Simulation summary

dissociation of adsorbed Cp2MoH2 into adsorbed CpMoH2 and Cp on the Mo(321) surface bearing 10.8 O per square nanometre, 1.67 nm² cell; rev-vdW-DF2 (remark: this method missed its lab check on clean surfaces' barriers; the saddle has no imaginary mode on a rigid slab); transition-state energy relative to the gas-phase reactant: -2.07 eV; difference in gas-referenced transition-state energy between the covered and clean surfaces (covered − clean): 2.47 eV
formation of OH* and H* from H2O* on the Ru(10-15) slab with EtCp preadsorbed at a surface density of 1.8 nm⁻², 1.69 nm² cell; optB88-vdW//rev-vdW-DF2 (remark: the same calculation in rev-vdW-DF2 missed its lab check on clean surfaces' barriers; any barrier to entering the layer is left out); transition-state energy relative to the gas-phase reactant: -0.13 eV
decomposition of *(CH3)2NNH2 to *N(CH3)2 and *NH2 on NH-modified Ir(111) (NH coverage 7.8 nm⁻²), 1.03 nm² cell; rev-vdW-DF2 (remark: this method missed its lab check on clean surfaces' barriers; the layer has a lower arrangement that the search missed; any barrier to entering the layer is left out); transition-state energy relative to the gas-phase reactant: -0.05 eV
dissociation of adsorbed CH3CH2I to adsorbed C2H5 and I on Rh(111) with 1.9 preadsorbed acetylacetonate ligands per nm², 1.57 nm² cell, acac: acetylacetonate; r2SCAN+rVV10//rev-vdW-DF2 (remark: the same calculation in rev-vdW-DF2 missed its lab check on clean surfaces' barriers; any barrier to entering the layer is left out; the slab's lower magnetic state isn't used); transition-state energy relative to the gas-phase reactant: -0.97 eV